Simulation summary

- the gas-phase reaction InH2(NEtMe) → InH3 + MeN=CHMe: r2SCAN-D4//PBE0-D3(BJ) (remark: not checked against measurements) ΔrH(298 K) 95.6 kJ/mol
- gas-phase reaction SiH3(NHMe) → SiH2 + MeNH2: CCSD(T)//PBE0-D3(BJ) (remark: not checked against measurements) ΔrH(298 K) 271.3 kJ/mol
- gas-phase reaction VOCl3 + H2O → VOCl2(OH) + HCl: PBE0-D3(BJ) (remark: not checked against measurements) ΔrH(298 K) 6.9 kJ/mol, reaction entropy ΔSr (298 K, 1 bar) 1 J/(mol K)
- gas-phase reaction Al(CH3)3 + Si(OH)(OSiH3)3 → Al(OSi(OSiH3)3)(CH3)2 + CH4, second reactant: a molecular model of a lone silanol; surface modeled: silica: ωB97M-V//ωB97X-D3(BJ) (remark: not checked against measurements; the new group bends back onto the metal, which a surface may not allow) reaction enthalpy ΔHr (298 K) -180.0 kJ/mol, ΔG of reaction at 100 °C and 1 bar -153.8 kJ/mol, ΔG of reaction at 200 °C and 1 bar -147.4 kJ/mol, ΔG of reaction at 300 °C and 1 bar -140.9 kJ/mol, ΔG of reaction at 400 °C and 1 bar -134.4 kJ/mol
- gas-phase reaction SiI4 → SiI3 + I: ωB97M(2)//PBE0-D3(BJ) heat of reaction, ΔH, at 298 K 275.0 kJ/mol
- gas-phase reaction Al(CH3CH(CH3)O)(CH3)2 + SiH3NHSiH3 → Al(CH3CH(CH3)O)(N(SiH3)2)(CH3) + CH4, second reactant: a molecular model of an imide bridge; surface modeled: silicon nitride: PBE0-D3(BJ)//ωB97X-D3(BJ) (remark: not checked against measurements) reaction enthalpy ΔHr (298 K) -108.5 kJ/mol
- gas-phase reaction Se(nPr)2 → SeH(nPr) + propene: ωB97M(2)//PBE0-D3(BJ) (remark: not checked against measurements) ΔrH(298 K) 85.4 kJ/mol
- gas-phase reaction MoCp2H2 + NH3 → MoCp2H(NH2) + H2: CCSD(T)//PBE0-D3(BJ) (remark: not checked against measurements) ΔrH(298 K) 75.5 kJ/mol
- gas-phase reaction cyclo[C(CH2)CHCHCHCH] → cyclo[C(CH)CHCHCHCH] + H: r2SCAN-D4//PBE0-D3(BJ) heat of reaction, ΔH, at 298 K 447.6 kJ/mol
- gas-phase reaction Ir(MeCp)(cod) → IrH(cod) + cyclo[C(CH2)CHCHCHCH], cod: 1,5-cyclooctadiene: r2SCAN+rVV10//PBE0-D3(BJ) (remark: not checked against measurements) heat of reaction, ΔH, at 298 K 351.9 kJ/mol
- oxidative-addition pathway from Rh(acac)(CO) + CH3OH to RhH(CH3O)(acac)(CO) in the gas phase, acac: acetylacetonate: ωB97M-V//ωB97X-D3(BJ) (remark: this method missed its lab check on transition metals' reaction enthalpies; a species has a lower, rearranged form) reaction enthalpy ΔHr (298 K) -27.9 kJ/mol, ΔG of reaction at 100 °C and 1 bar 35.1 kJ/mol, ΔG of reaction at 200 °C and 1 bar 52.3 kJ/mol, ΔG of reaction at 300 °C and 1 bar 69.3 kJ/mol, ΔG of reaction at 400 °C and 1 bar 86.2 kJ/mol
- the gas-phase reaction IrCp(C2H4)2 + NH3 → Ir(NH2)(C2H4)2 + CpH: r2SCAN-D4//PBE0-D3(BJ) (remark: not checked against measurements) ΔrH(298 K) 202.1 kJ/mol
- gas-phase reaction Hf(CH3O)3Cp + HOSiH2OSiH2OH → Hf(OSiH2OSiH2OH)(CH3O)3 + CpH, second reactant: a molecular model of a pair of neighbouring silanols; surface modeled: silica: PW6B95-D3(BJ)//ωB97X-D3(BJ) (remark: not checked against measurements; the new group bends back onto the metal, which a surface may not allow) reaction enthalpy ΔHr (298 K) -44.1 kJ/mol
- MoOF3 + CH3F abstraction channel of the gas-phase MoOF4 + CH3 reaction: r2SCAN-D4//ωB97X-D3(BJ) (remark: the same calculation in ωB97M-V missed its lab check on transition metals' reaction enthalpies) reaction enthalpy ΔHr (298 K) 26.1 kJ/mol
- the gas-phase reaction CH3CHCH2 → CH2CHCH2 + H: r2SCAN+rVV10//PBE0-D3(BJ) heat of reaction, ΔH, at 298 K 338.1 kJ/mol
- gas-phase reaction Hf(OMe)4 + NH3 → Hf(NH2)(OMe)3 + MeOH: r2SCAN-D4//PBE0-D3(BJ) (remark: not checked against measurements) ΔrH(298 K) 73.6 kJ/mol
- gas-phase reaction Ir(cod)Cp → IrCp + cod, cod: 1,5-cyclooctadiene: r2SCAN-D4//PBE0-D3(BJ) (remark: not checked against measurements) heat of reaction, ΔH, at 298 K 494.7 kJ/mol
- the gas-phase reaction WBr5 + H2 → WHBr4 + HBr: ωB97M-V//PBE0-D3(BJ) (remark: not checked against measurements; spin-orbit coupling is treated only roughly) ΔrH(298 K) 67.0 kJ/mol, reaction Gibbs free energy at 298 K and 1 bar 54 kJ/mol, reaction Gibbs free energy at 500 K and 1 bar 46 kJ/mol, reaction Gibbs free energy at 700 K and 1 bar 39 kJ/mol
- the gas-phase insertion GeH4 + SiCl2 → GeH3SiHCl2: PW6B95-D3(BJ)//ωB97X-D3(BJ) reaction enthalpy ΔHr (298 K) -146.8 kJ/mol
- gas-phase reaction Ru(C2H5)Cp(CO) + SiH(OSiH3)3 → RuH(Si(OSiH3)3)(C2H5)Cp(CO), second reactant: a molecular model of a hydride; surface modeled: silica: ωB97M-V//ωB97X-D3(BJ) (remark: not checked against measurements; the bond is only partly broken in the product) reaction enthalpy ΔHr (298 K) -111.5 kJ/mol, ΔG of reaction at 100 °C and 1 bar -37.4 kJ/mol, ΔG of reaction at 200 °C and 1 bar -16.9 kJ/mol, ΔG of reaction at 300 °C and 1 bar 3.5 kJ/mol, ΔG of reaction at 400 °C and 1 bar 23.8 kJ/mol
- the gas-phase reaction W(NEtMe)5 → W(NHMe)(NEtMe)4 + C2H4: ωB97M(2)//PBE0-D3(BJ) (remark: not checked against measurements) ΔrH(298 K) 73.4 kJ/mol
- bimolecular gas-phase exchange Si(OCH3)4 + Al(CH3)3 → Si(CH3)(OCH3)3 + Al(CH3O)(CH3)2: CCSD(T)//ωB97X-D3(BJ) (remark: not checked against measurements) reaction enthalpy ΔHr (298 K) -28.7 kJ/mol
- gas-phase reaction CuO → Cu + O: PBE0-D3(BJ) (remark: not checked against measurements) heat of reaction, ΔH, at 298 K 269.8 kJ/mol, reaction entropy ΔS at T = 298 K and p = 1 bar 93 J/(mol K)
- gas-phase reaction SiH3(OH) → SiH2 + H2O: PBE0-D3(BJ) (remark: not checked against measurements) ΔrH(298 K) 311.8 kJ/mol, reaction entropy ΔSr (298 K, 1 bar) 138 J/(mol K)
- gas-phase reaction Al(CH3CH(CH2)CH3)2(iPr-amd) → Al(CH3CH(CH2)CH3)2 + iPr-amd, iPr-amd: N,N'-diisopropylacetamidinate: optB88-vdW//PBE0-D3(BJ) (remark: not checked against measurements) heat of reaction, ΔH, at 298 K 488.5 kJ/mol
- the gas-phase reaction SbH2(NEt2) → SbH2(NHEt) + C2H4: ωB97M-V//PBE0-D3(BJ) (remark: not checked against measurements) ΔrH(298 K) 71.3 kJ/mol, reaction Gibbs free energy at 298 K and 1 bar 22 kJ/mol, reaction Gibbs free energy at 500 K and 1 bar -12 kJ/mol, reaction Gibbs free energy at 700 K and 1 bar -46 kJ/mol
- vapor-phase oxidative addition (OA) step Ni(CO)3 + SiH2Cl2 → Ni(SiH2Cl)Cl(CO)3: ωB97M-V//ωB97X-D3(BJ) (remark: this method missed its lab check on transition metals' reaction enthalpies; a species has a lower, rearranged form; the path may end in a higher isomer of the product) reaction enthalpy ΔHr (298 K) 61.0 kJ/mol, ΔG of reaction at 100 °C and 1 bar 121.1 kJ/mol, ΔG of reaction at 200 °C and 1 bar 138.2 kJ/mol, ΔG of reaction at 300 °C and 1 bar 155.2 kJ/mol, ΔG of reaction at 400 °C and 1 bar 172.2 kJ/mol
- gas-phase reaction Y(EtCp)3 + HF → Y(EtCp)2F + EtCpH: r2SCAN-D4//PBE0-D3(BJ) (remark: not checked against measurements) ΔrH(298 K) -59.3 kJ/mol
- gas-phase reaction Ca(NEt2)2 → Ca(NHEt)(NEt2) + C2H4: r2SCAN-D4//PBE0-D3(BJ) (remark: not checked against measurements) ΔrH(298 K) 90.5 kJ/mol
- the gas-phase reaction HfCl4 + cyclo[OSiH2OSiH2] → Hf(OSiH2OSiH2Cl)Cl3, second reactant: a molecular model of a siloxane ring of two Si; surface modeled: silica: r2SCAN-D4//ωB97X-D3(BJ) (remark: not checked against measurements; the new group bends back onto the metal, which a surface may not allow) reaction enthalpy ΔHr (298 K) -131.4 kJ/mol
- gas-phase reaction Hf(CH3O)(MeCp)2(CH3) → Hf(CH3O)(MeCp)(CH3) + MeCp: r2SCAN-D4//PBE0-D3(BJ) (remark: not checked against measurements) heat of reaction, ΔH, at 298 K 366.8 kJ/mol
- gas-phase reaction CH3N(CH3)CH2CH2NCH2 → CH3N(CH3)CHCH2 + CH2NH: r2SCAN-D4//PBE0-D3(BJ) (remark: not checked against measurements) heat of reaction, ΔH, at 298 K 52.6 kJ/mol